Calculated properties

Mn2Co3RuSn2 [Fmmm]; PBEsol; mixing energy relative to MnCo2Sn and MnRu2Sn in the P4/mmm structure: 36.38 meV per atom; ν (Hill average): 0.312; longitudinal sound speed in the polycrystalline material: 5.632 km/s; transverse acoustic velocity vT in polycrystalline form: 2.944 km/s; Debye temperature from elastic constants: 412.2 K